Formula	Space group	Theory	Remark	Energy relative to the NiAs-type phase [meV per atom]
TcN (technetium mononitride)	Fm-3m	AM05	doubtful: it includes the strain energy of another functional's geometry	450.3
2H-gallium arsenide	-	WC	doubtful: it includes the strain energy of another functional's geometry	-263.6